First-principles data

Compound	Symmetry	Method	Elastic stiffness c44 [GPa]	Highest Γ-point phonon frequency of the simulation cell [cm⁻¹]	VRH Poisson's ratio	Aggregate compressional wave velocity V_P [km s⁻¹]	Polycrystalline shear wave velocity [km s⁻¹]	Θ_D (elastic) [K]
Ba2PtCuBi2	P-6m2	PET-MAD-S 1.6 (machine-learned potential)	23.54	148.8	0.299	3.079	1.649	174.2